[G0W0@r2SCAN, before the exciton] Ca4Ta2O9 [P-3c1]: calculated band gap by G0W0, before the exciton = 7.04 eV
[G0W0@r2SCAN, before the exciton] RbYBr4 [C2/c]: calculated band gap by G0W0, before the exciton = 7.01 eV
[G0W0@r2SCAN, before the exciton] α-Bi2Mo3O12: calculated band gap by G0W0, before the exciton = 4.18 eV
[G0W0@r2SCAN, before the exciton] Tm2TiO5 [Pnma] (remark: 4f levels left out): calculated band gap by G0W0, before the exciton = 5.84 eV
[G0W0@r2SCAN, before the exciton] C2H6N4S2 [C2/c]: calculated band gap by G0W0, before the exciton = 6.01 eV
[G0W0@r2SCAN, before the exciton] Ti3Sn2O10 [P42/mnm]: calculated band gap by G0W0, before the exciton = 3.66 eV